Simulation summary

When TiCr5 [C2/m] (-0.8% biaxial strain in the (010) plane) is calculated with MACE-MPA-0 (machine-learned potential), the lowest q = 0 optical phonon frequency ν_opt (minus sign if imaginary) is 171.3 cm-1.
We ran r2SCAN+rVV10 on PtVHfS6 [P3m1, trigonal] and found that its lowest q = 0 optical phonon frequency ν_opt (minus sign if imaginary) is -158.2 cm-1.
We ran MACE-MPA-0 (machine-learned potential) on Ge2BiGaTe5 [Cm, monoclinic] (same cell size and shape as Ge2BiSbTe5) and found that its lowest q = 0 optical phonon frequency ν_opt (minus sign if imaginary) is -106.3 cm-1.
When InTlS [Cmcm, orthorhombic] (same cell size and shape as KInS) is calculated with PET-MAD-S 1.6 (machine-learned potential), the lowest q = 0 optical phonon frequency ν_opt (minus sign if imaginary) is 20.99 cm-1.
We ran r2SCAN meta-GGA on CaCs2H2F2 [I4/mmm, tetragonal] and found that its lowest q = 0 optical phonon frequency ν_opt (minus sign if imaginary) is 52.10 cm-1, its average ε∞ is 2.641, its n∞ (orientational average) is 1.625 and its optical anisotropy Δn (ne − no) is -0.009.
When InAl2P2As [I-4m2] (-3.6% uniaxial strain along [110]) is calculated with r2SCAN meta-GGA, the lowest q = 0 optical phonon frequency ν_opt (minus sign if imaginary) is 81.52 cm-1, the directionally averaged lattice thermal conductivity κL at 300 K is 31.17 W/m-K, the κL perpendicular to c at 300 K is 36.03 W/m-K and the κl,avg (300 K, no isotope scattering) is 31.26 W/m-K.
We ran rVV10 on H4SnAs2F2 [C2/m] and found that its lowest q = 0 optical phonon frequency ν_opt (minus sign if imaginary) is -113.3 cm-1.
We ran GGA-PBEsol on TaV2HfC4 [Pmm2, orthorhombic] and found that its lowest q = 0 optical phonon frequency ν_opt (minus sign if imaginary) is 122.2 cm-1.